First-principles data

1. As$_{2}$Hg$_{3}$I$_{2}$ in P$\bar{1}$: r²SCAN+D3(BJ) energy of formation -0.22 eV/atom
2. AgAu$_{2}$Zn in Cmmm: HSE06 energy of formation -0.14 eV/atom
3. LaPdGa2Si in I4mm: r2SCAN energy of formation -0.80 eV/atom
4. SeTe$_{3}$Zr$_{4}$ in I4mm: r²SCAN+D3(BJ) energy of formation -1.12 eV/atom
5. Ca$_{2}$GaSi in Amm2: r2SCAN energy of formation -0.60 eV/atom
6. BrCl$_{2}$I$_{3}$Y$_{2}$ in P1: LDA energy of formation -2.08 eV/atom
7. HfPd$_{2}$Si in P6$_{3}$/mmc: r2SCAN energy of formation -0.75 eV/atom
8. B$_{7}$N$_{6}$Sb in R3m: mBEEF energy of formation -0.67 eV/atom
9. Ca$_{3}$SeTe$_{2}$ in Immm: PET-MAD-S 1.6 (machine-learned potential) energy of formation -2.05 eV/atom
10. Au$_{7}$Fe in Fm$\bar{3}$m: MACE-MPA-0 (machine-learned potential) (remark: not the ground state) energy of formation 0.12 eV/atom
11. Cu$_{8}$Ga in I4/mmm: r²SCAN+rVV10 energy of formation -0.05 eV/atom
12. CaHP in Pnma: r2SCAN energy of formation -0.86 eV/atom